Computed values

With r2SCAN+rVV10, we obtain for the (110) face of β-lithium orthophosphate a surface energy of 0.7 J/m2.
With r²SCAN, we obtain for the (10-11) surface of Sr2ZnSbP in P-6m2 a surface energy of 0.3 J/m2.
Calculations on the (111) face of Cu2AgAsTe4 in I-42m with r²SCAN yield a surface energy of 0.3 J/m2.
With r²SCAN, we obtain for the (11-23) face of CrY3O6 in R-3 (remark: may be polar) a surface energy of 1.4 J/m2.
With r²SCAN, we obtain for the (21-30) face of CoFe4Nd in P-6m2 a surface energy of 1.9 J/m2.
With r²SCAN, we obtain for the (11-22) face of LaHTe in P-6m2 a surface energy of 0.8 J/m2.
With r²SCAN, we obtain for the (221) face of Ni4ZrAs2 in P4_2/mnm a surface energy of 1.6 J/m2.
With r²SCAN, we obtain for the (100) face of BaRb4F5 in I4/m a surface energy of 0.2 J/m2.
With r²SCAN, we obtain for the (210) surface of Na6SnBr8 in Fm-3m a surface energy of 0.2 J/m2.
Calculations on the (103) surface of Fe2Co3 in I4/mmm with r²SCAN yield a surface energy of 2.9 J/m2.
With r2SCAN+rVV10, we obtain for the (100) face of ScBiO4 in P2/c a surface energy of 1.3 J/m2.
Calculations on the (112) face of K4TeO5 in I4 with r²SCAN (remark: may be polar) yield a surface energy of 0.5 J/m2.